Cs2PdSb2 in Cmcm by DFT-PBE => density 4.97 g/cm³, energy above competing phases -58 meV/atom, cohesive energy 2.62 eV/atom
S2O2Cl6 in P-1 by r²SCAN+D4 => density 2.02 g/cm³, energy above competing phases 12 meV/atom
NaBaAs in P63/mmc by r²SCAN+rVV10 => density 4.38 g/cm³, energy above competing phases 50 meV/atom, cohesive energy 3.17 eV/atom
BeLi2GeO4 in I-4 by DFT (r2SCAN) => density 3.56 g/cm³, energy above competing phases 18 meV/atom, cohesive energy 5.13 eV/atom
PuNi3-type Ir3Y by DFT-PBE => density 15.49 g/cm³, energy above competing phases 20 meV/atom, cohesive energy 7.13 eV/atom, states at Fermi level 1.05 per eV per atom
Re3B in Cmcm by DFT-PBE => density 18.88 g/cm³, energy above competing phases -22 meV/atom, cohesive energy 7.65 eV/atom, states at Fermi level 0.58 per eV per atom; vs experiment: density = 19.36 g/cm³ (orthorhombic, theoretical density from lattice)
PCl6 in I4/m by r²SCAN+D4 => density 1.62 g/cm³, energy above competing phases 116 meV/atom
InFeCo2Se4 in I2_12_12_1 by DFT-PBE => density 5.55 g/cm³, energy above competing phases 194 meV/atom, cohesive energy 3.62 eV/atom, states at Fermi level 0.77 per eV per atom
IrMn in Pnma by DFT (r2SCAN) => density 14.95 g/cm³, energy above competing phases 125 meV/atom, cohesive energy 5.52 eV/atom, states at Fermi level 0.45 per eV per atom
TmIr2B2 in Fddd by DFT-PBE => density 13.15 g/cm³, energy above competing phases -30 meV/atom, states at Fermi level 0.43 per eV per atom
Sn3Ni in Cmce by DFT (r2SCAN) => density 8.08 g/cm³, energy above competing phases 85 meV/atom, cohesive energy 3.63 eV/atom, states at Fermi level 0.36 per eV per atom
Bi2Ge2Se5 in P-3m1 by r²SCAN+rVV10 => density 6.83 g/cm³, energy above competing phases 41 meV/atom, cohesive energy 3.28 eV/atom